{"formula": "4H-carborundum", "case": "Cl_{C}–P_{Si} complex, 4H polytype, charge -1, spin 1/2, on the hexagonal site of C and the quasi-cubic site of Si, about C1 symmetry, nucleus: Si with 4 C at 1.88 to 1.89 Å, 2.68 Å from the atom with the most spin", "xc": "r2SCAN on HSE06 geometries", "remark": "the isotropic part lacks core polarization", "Si-29 contact hyperfine constant [MHz]": -23.0, "anisotropic part b of the silicon-29 hyperfine interaction (where A∥ = a + 2b) [MHz]": -1.31}